First-principles data

orthorhombic ZnAlCrO4 (Imma) by r²SCAN+U -> minimum Al–O interatomic distance 1.90 Å, minimum Zn–O interatomic distance 1.96 Å, minimum Cr–O interatomic distance 1.98 Å
Ba4SrF10 (I4/m) by r2SCAN meta-GGA -> Ba root mean square displacement (1D RMSD) at 298 K 0.089 Å, Sr root mean square displacement (1D RMSD) at 298 K 0.090 Å, F root mean square displacement (1D RMSD) at 298 K 0.112 Å